Compound & Symmetry & Case & experiment & Theory & Calculated bandgap [eV] \\
\hline
IrPd2Sn4 & - & thin film exposing the (10-11) face, film thickness ~11 Å, plane indexed on the ordered lattice, Ga replacing the outermost Sn atoms & - & HSE & 0.00 \\
Mg2Si & P-62m, hexagonal & (10-10) facet, d_slab = 6.1 Å & bulk Mg2Si (antifluorite, Fm-3m): band gap = 0.78 eV & r²SCAN & 0.00 \\
Hf2TiCrN4 & I-4m2 & - & - & HSE03 & 0.00 \\
ordered BaPd3Ga0.5Al0.5 & R-3, rhombohedral & - & - & GGA-PBEsol & 0.00 \\